Computed values

RbK4AuSb2 (space group R-3m)
functional: MACE-MPA-0+D3(BJ) (machine-learned potential)
volume: 35.6 Å3/atom

famatinite-type Cu3AsSe4, +1.6% [001] uniaxial strain
functional: DFT (LDA)
remark: without LO-TO splitting
top zone-centre optical mode: 234 1/cm